Calculations on VPt2Au in P4/mmm with r²SCAN yield a shortest V–Pt distance of 2.65 Å and a shortest Au–Au bond length of 2.78 Å.
With r²SCAN, we obtain for SnNpK2O6 in Fm-3m a shortest Np–O distance of 2.06 Å, a shortest Sn–O distance of 2.07 Å and a shortest K–O distance of 2.92 Å.
Calculations on C6H24Cl6N3Sb in P-1 with r²SCAN+rVV10 yield a shortest N–H distance of 1.03 Å, a shortest H–C distance of 1.09 Å, a shortest H–Cl distance of 2.17 Å and a shortest Sb–Cl distance of 2.41 Å.
With r²SCAN+U, we obtain for Fe6O7F5 in P1 a shortest Fe–O distance of 1.84 Å and a shortest Fe–F distance of 1.96 Å.
Calculations on PtPuGeH in P-6m2 with r²SCAN yield a shortest Pt–H distance of 1.88 Å, a shortest Pt–Ge distance of 2.56 Å and a shortest Pu–H distance of 2.56 Å.
Calculations on AlAgBa2S4 in P21/c with r²SCAN+rVV10 yield a shortest Al–S distance of 2.23 Å, a shortest Ag–S distance of 2.51 Å and a shortest Ba–S distance of 3.13 Å.
Calculations on MnFe3(PO4)4 in Pm with r²SCAN+U yield a shortest P–O distance of 1.51 Å, a shortest Mn–O distance of 1.86 Å and a shortest Fe–O distance of 1.91 Å.
With r²SCAN, we obtain for SnMnTi in P63/mmc a shortest Mn–Sn distance of 2.66 Å and a shortest Ti–Ti bond length of 2.89 Å.
With r²SCAN, we obtain for InAg3 in Pmm2 a shortest Ag–Ag bond length of 2.91 Å and a shortest Ag–In distance of 2.93 Å.
With r²SCAN, we obtain for In4MgSr5 in P4/mmm a shortest Sr–In distance of 3.49 Å and a shortest Sr–Mg distance of 3.63 Å.
With r²SCAN, we obtain for Sn3Ru4Hf in I4/mmm a shortest Ru–Sn distance of 2.75 Å and a shortest Hf–Ru distance of 2.78 Å.
Calculations on AuCuTa2 in P4mm with r²SCAN yield a shortest Cu–Au distance of 2.72 Å, a shortest Ta–Cu distance of 2.74 Å and a shortest Ta–Ta bond length of 2.84 Å.
With r²SCAN+rVV10, we obtain for GaH2Cl3 in Cmcm a shortest H–H bond length of 0.75 Å and a shortest Ga–Cl distance of 2.13 Å.
With r²SCAN+rVV10, we obtain for ZnHgSe2 in Pmn21 a shortest Zn–Se distance of 2.43 Å and a shortest Hg–Se distance of 2.64 Å.
Calculations on V3TaC in Pnma with r²SCAN yield a shortest V–C distance of 2.18 Å and a shortest Ta–C distance of 2.39 Å.
With r²SCAN, we obtain for Li2B10H10 in P6422 a shortest B–H distance of 1.20 Å and a shortest Li–H distance of 2.03 Å.
With r²SCAN+rVV10, we obtain for Cs2PoBr2Cl4 in I4/mmm a shortest Po–Cl distance of 2.61 Å, a shortest Po–Br distance of 2.76 Å and a shortest Cs–Cl distance of 3.75 Å.
Calculations on C20H13IO2S in P-1 with r²SCAN+rVV10 yield a shortest C–H distance of 1.08 Å, a shortest C–O distance of 1.36 Å, a shortest C–C bond length of 1.37 Å, a shortest O–S distance of 1.50 Å and a shortest C–I distance of 2.10 Å.
With r²SCAN+rVV10, we obtain for CrCuCsTeSe2 in P21/m a shortest Cu–Se distance of 2.38 Å, a shortest Cr–Se distance of 2.51 Å, a shortest Cu–Te distance of 2.59 Å and a shortest Cs–Se distance of 3.51 Å.
Calculations on PuFeKS3 in P21/m with r²SCAN+rVV10 yield a shortest Fe–S distance of 2.28 Å, a shortest Pu–S distance of 2.74 Å and a shortest K–S distance of 3.18 Å.
Calculations on Sr2Ag2Al in C2/m with r²SCAN yield a shortest Ag–Al distance of 2.67 Å and a shortest Sr–Ag distance of 3.27 Å.
Calculations on Y2NdK3Se6 in C2/m with r²SCAN+rVV10 yield a shortest Y–Se distance of 2.89 Å, a shortest Nd–Se distance of 2.96 Å and a shortest K–Se distance of 3.24 Å.
With r²SCAN, we obtain for V5WRu4 in P4/mmm a shortest V–Ru distance of 2.59 Å and a shortest V–W distance of 2.61 Å.
Calculations on WTi in P21/m with r²SCAN yield a shortest W–W bond length of 2.68 Å and a shortest Ti–W distance of 2.69 Å.